When a surface Hf atom (bonded to 4 O, and to 2 F of the adsorbate; 0.8 Å below the adsorbate-free surface's top heavy atom) beside reacted SiF4 (split into F3Si (on Hf and O) and F (on Hf)) on bare monoclinic HfO2(001) (coverage 0.95 per nm²) is calculated with r2SCAN on r2SCAN+rVV10 geometries (remark: the surface is metastable, as it has a lower form; other products may be lower), the ground-state QTAIM charge of Hf is 2.60 e and the Bader charge of Hf with the core hole (hole charge included) is 2.77 e.